First-principles data

Task: estimate the PBEsol+DMFT result for BaLaMn2S5 in P4/mmm (at 2 GPa).
Answer: calculated energy band gap 0.00 eV